According to HSE06, ZrTiMo2C4 (zirconium titanium molybdenum carbide) in No. 12 (remark: doubtful: it includes the strain energy of another functional's geometry) has a formation energy of -0.50 eV atom⁻¹.
According to HSE06, YZr2Zn intermetallic in No. 99 (remark: doubtful: it includes the strain energy of another functional's geometry) has a formation energy of -0.11 eV atom⁻¹.